Calculated properties

Cu3NbSe4 (I-42m) | DFT (r2SCAN) | formation energy -0.46 eV/atom